Calculated properties

r2SCAN+rVV10 run on Ba4AsSBr2 [P2/m] finished: interband ε2 (3 eV) = 2.0, interband ε2 (5 eV) = 3.7
DFT-r2SCAN run on Y₄Rh₇Bi₆ [Im3̄m, No. 229] finished: interband ε2 (0.5 eV) = 62, interband ε2 (0.75 eV) = 42, interband ε2 (1 eV) = 31, interband ε2 (1.25 eV) = 25, interband ε2 (1.5 eV) = 25, interband ε2 (2 eV) = 18
DFT-r2SCAN run on Mn₂Co₃Zn₃ [Pmmm, No. 47] finished: interband ε2 (3 eV) = 13, interband ε2 (5 eV) = 6.3
DFT-r2SCAN run on LuMgAu2 [Fm-3m] finished: interband ε2 (0.5 eV) = 95, interband ε2 (0.75 eV) = 42, interband ε2 (1 eV) = 14, interband ε2 (1.25 eV) = 6.9, interband ε2 (1.5 eV) = 4.8, interband ε2 (2 eV) = 3.8